Simulation summary

Li2AgF6 (P42/mnm, no. 136) by PBE0 -> calculated VBM–CBM gap 3.13 eV